the reactant complex of the gas-phase protolysis BCl3 + CH3CH(CH3)OH → BCl2OCH(CH3)2 + HCl, singlet | ωB97X-D3(BJ) | entropy minus the summed entropies of the isolated reactants, all at 1 bar and 298 K: -170.2 J/(mol K) | overall charge on the first reactant's atoms by Hirshfeld (stockholder) partitioning: -0.38 e
product complex for the gas-phase ligand-exchange reaction MoF6 + Al(C2H5)3 → Mo(C2H5)F5 + Al(C2H5)2F, spin singlet | ωB97X-D3(BJ) | entropy minus the summed entropies of the isolated reactants, all at 1 bar and 298 K: -192.3 J/(mol K) | r(Mo–H) for the extra bond linking the two reactants: 2.40 Å | Mayer bond order of the additional Mo–H bond between the two reactants: 0.12 | r(F–Al) for the extra bond linking the two reactants: 1.82 Å | Mayer bond order of the additional F–Al bond between the two reactants: 0.54 | overall charge on the first reactant's atoms by Hirshfeld (stockholder) partitioning: -0.15 e
reactant complex (RC) of the oxidative addition Mo(C6H6)(CO)2(g) + NH3(g) → MoH(C6H6)(NH2)(CO)2(g), spin singlet | ωB97X-D3(BJ) | entropy minus the summed entropies of the isolated reactants, all at 1 bar and 298 K: -138.8 J/(mol K) | overall charge on the first reactant's atoms by Hirshfeld (stockholder) partitioning: -0.22 e
the product complex of the gas-phase ligand exchange Ga(C2H5)3 + AlCl3 → Ga(C2H5)2Cl + Al(C2H5)Cl2, singlet | ωB97X-D3(BJ) | entropy minus the summed entropies of the isolated reactants, all at 1 bar and 298 K: -169.1 J/(mol K) | r(Ga–Cl) for the extra bond linking the two reactants: 2.41 Å | Mayer bond order of the additional Ga–Cl bond between the two reactants: 0.45 | overall charge on the first reactant's atoms by Hirshfeld (stockholder) partitioning: 0.04 e
pre-reaction complex for the gas-phase abstraction reaction Zn(CH3)2 + H → Zn(CH2)(CH3) + H2, spin multiplicity 2 | ωB97X-D3(BJ) | entropy minus the summed entropies of the isolated reactants, all at 1 bar and 298 K: -62.0 J/(mol K) | r(Zn–H) for the extra bond linking the two reactants: 1.55 Å | Mayer bond order of the additional Zn–H bond between the two reactants: 0.93 | overall charge on the first reactant's atoms by Hirshfeld (stockholder) partitioning: 0.19 e | net spin population on the first reactant fragment: 0.98
encounter complex for gas-phase formation of In(N(CH3)2)(CH3)2 and SiH3CH3 from In(CH3)3 and SiH3N(CH3)2 by ligand exchange, spin singlet | ωB97X-D3(BJ) | entropy minus the summed entropies of the isolated reactants, all at 1 bar and 298 K: -191.0 J/(mol K) | overall charge on the first reactant's atoms by Hirshfeld (stockholder) partitioning: -0.22 e
the reactant complex of the gas-phase reaction SiCl3(CH2CH2CH3) + Si(OCH3)(OSiH3)3 → Si(OSiH3)3(OSiCl2(CH2CH2CH3)) + CH3Cl, singlet; second reactant: a molecular model of a methoxy group; surface modeled: silica | ωB97X-D3(BJ) | entropy minus the summed entropies of the isolated reactants, all at 1 bar and 298 K: -191.5 J/(mol K) | overall charge on the first reactant's atoms by Hirshfeld (stockholder) partitioning: 0.06 e
product complex of the gas-phase ligand exchange Ni(acac)2 + AlH3 → NiH(acac) + AlH2(acac), triplet; acac: acetylacetonate | ωB97X-D3(BJ) (remark: a ground state's spin is unsure) | entropy minus the summed entropies of the isolated reactants, all at 1 bar and 298 K: -153.8 J/(mol K)
an intermediate of the gas-phase oxidative addition RhCl(CO) + SiH4 → RhH(SiH3)Cl(CO), triplet, with both the old and the new bonds, off the path | ωB97X-D3(BJ) | entropy minus the summed entropies of the isolated reactants, all at 1 bar and 298 K: -121.1 J/(mol K) | r(Rh–H) for the extra bond linking the two reactants: 1.93 Å | Mayer bond order of the additional Rh–H bond between the two reactants: 0.25 | overall charge on the first reactant's atoms by Hirshfeld (stockholder) partitioning: -0.10 e | net spin population on the first reactant fragment: 1.77
product complex of the gas-phase protolysis Rh(C2H4)2Cp + HI → Rh(C2H4)2I + CpH, spin singlet | ωB97X-D3(BJ) | entropy minus the summed entropies of the isolated reactants, all at 1 bar and 298 K: -160.5 J/(mol K) | overall charge on the first reactant's atoms by Hirshfeld (stockholder) partitioning: 0.30 e
reactant complex of the gas-phase abstraction Ru(CH2CHCHCH2)(PhEt) + Cl → Ru(cyclo[C(CH2CH2)CHCHCHCHCH])(CH2CHCHCH2) + HCl, doublet; PhEt: ethylbenzene | ωB97X-D3(BJ) | entropy minus the summed entropies of the isolated reactants, all at 1 bar and 298 K: -95.6 J/(mol K) | r(Ru–Cl) for the extra bond linking the two reactants: 2.32 Å | Mayer bond order of the additional Ru–Cl bond between the two reactants: 0.78 | overall charge on the first reactant's atoms by Hirshfeld (stockholder) partitioning: 0.37 e | net spin population on the first reactant fragment: 0.94
reactant complex (RC) for the ligand-exchange reaction Nb(CH3)3Cl2 + AlH3 → NbH(CH3)2Cl2 + AlH2(CH3) in the gas phase, spin singlet | ωB97X-D3(BJ) | entropy minus the summed entropies of the isolated reactants, all at 1 bar and 298 K: -158.9 J/(mol K) | r(Nb–Al) for the extra bond linking the two reactants: 3.10 Å | Mayer bond order of the additional Nb–Al bond between the two reactants: 0.24 | r(Cl–Al) for the extra bond linking the two reactants: 2.22 Å | Mayer bond order of the additional Cl–Al bond between the two reactants: 0.70 | overall charge on the first reactant's atoms by Hirshfeld (stockholder) partitioning: 0.10 e
the reactant complex of the gas-phase reaction CH3CH2OH + SiF(OSiH3)3 → HF + Si(OSiH3)3(OCH2CH3), singlet; second reactant: a molecular model of a fluoride; surface modeled: silica | ωB97X-D3(BJ) | entropy minus the summed entropies of the isolated reactants, all at 1 bar and 298 K: -169.8 J/(mol K) | overall charge on the first reactant's atoms by Hirshfeld (stockholder) partitioning: 0.13 e
reactant complex of the gas-phase protolysis Cu(acac)2 + HCl → Cu(acac)Cl + Hacac, doublet; Hacac: acetylacetone (enol), acac: acetylacetonate | ωB97X-D3(BJ) | entropy minus the summed entropies of the isolated reactants, all at 1 bar and 298 K: -114.3 J/(mol K) | overall charge on the first reactant's atoms by Hirshfeld (stockholder) partitioning: 0.08 e | net spin population on the first reactant fragment: 1.00
gas-phase adduct of Ga(CH3)3 with N2H4 preceding protonolysis to Ga(NH2NH)(CH3)2 and CH4, spin singlet | ωB97X-D3(BJ) | entropy minus the summed entropies of the isolated reactants, all at 1 bar and 298 K: -152.3 J/(mol K) | overall charge on the first reactant's atoms by Hirshfeld (stockholder) partitioning: -0.26 e
an intermediate of the gas-phase reaction Hf(N(CH3)2)3Cp + SiH(NH2)3 → HfH(N(CH3)2)2Cp + Si(NH2)3(N(CH3)2), singlet, with both the old and the new bonds; second reactant: a molecular model of a hydride on nitride; surface modeled: silicon nitride | ωB97X-D3(BJ) | entropy minus the summed entropies of the isolated reactants, all at 1 bar and 298 K: -247.1 J/(mol K) | r(Hf–N) for the extra bond linking the two reactants: 2.39 Å | Mayer bond order of the additional Hf–N bond between the two reactants: 0.47 | r(Hf–Si) for the extra bond linking the two reactants: 2.88 Å | Mayer bond order of the additional Hf–Si bond between the two reactants: 0.25 | overall charge on the first reactant's atoms by Hirshfeld (stockholder) partitioning: -0.01 e